{"formula": "Tl3Y2ScS6", "sg": "C2/m, #12", "xc": "r2SCAN+rVV10 shifted to the HSE06 gap", "long-wavelength limit of the optical refractive index n∞": 2.64, "high-frequency dielectric constant": 6.97, "RI at 589 nm": 2.85, "Δn (long-wavelength limit)": 0.108, "birefringence value (Δn) at λ = 589 nm": 0.146, "direct absorption onset at α = 1 μm⁻¹ [eV]": 2.95}